r²SCAN+rVV10//rev-vdW-DF2 run on the reaction 5 Mo(N(CH3)2)4(g) + 3/2 Si2H6(g) → Mo5Si3(s) + 29/2 HN(CH3)2(g) + 11/2 CH3NCH2(g) (remark: this method missed its lab check, putting depositions too far uphill) finished: reaction energy without zero-point or thermal corrections = -5.38 eV, reaction free energy at 200 °C with each gas at 1 bar = -14.82 eV, reaction free energy at 300 °C with each gas at 1 bar = -16.84 eV, reaction free energy at 400 °C with each gas at 1 bar = -18.82 eV